DFT results

Compound, Symmetry, System, Method, Calculated E_g [eV], measured
Co₂Mg₂Y, #139, -, HSE06, 0.00, -
ordered Rb₀.₅K₀.₅CaAs, #99, -, HSE06, 1.98, -
VWP2, P-3m1, -, HSEsol, 0.00, -
B19′ NiTi, -, uniaxial strain ε = -1% along [100], HSE06, 0.00, "unstrained NiTi (martensite, P21/m): band gap = 0 eV (metallic, no gap)"
ordered Rb₃Au₂Br₀.₅Cl₀.₅, #139, -, r2SCAN+SOC, 1.20, -
Br₆CaIn₂Pb, #146, uniaxial strain ε = -1.5% along [0001], HSE06, 3.75, -
NaLiMgS2, I-4m2, -, TPSSh, 3.40, -
IrRh₂Ti, #123, -, BLYP, 0.00, -